First-principles data

Formula, Space group, Case, Functional, Enthalpy of formation [eV per atom]
La2Y2GePTe2, Cmmm, 1 + 1 superlattice, r²SCAN, -1.52